DFT results

- KTb(SeO4)2 [P-3]: r2SCAN enthalpy of formation -1.68 eV/atom
- Ti2IrPt [P4/mmm]: r2SCAN enthalpy of formation -0.95 eV/atom
- Nb6Ru2Al [C2/m]: r2SCAN enthalpy of formation -0.30 eV/atom
- Y3Au4Ga7 [C2/m]: r2SCAN enthalpy of formation -0.68 eV/atom